PET-OMat-S (machine-learned potential) run on tetragonal ordered Y4Ge2.5Sn0.5 (#82), neutral missing germanium atom (v_Ge) (site 1 of 2), 28-atom cell, from the pure elements finished: energy of formation = 2.91 eV
N12 run on trigonal RaCa2Sb2(10-11) surface (#164), 11.9 Å film finished: CBM depth below vacuum = 1.95 eV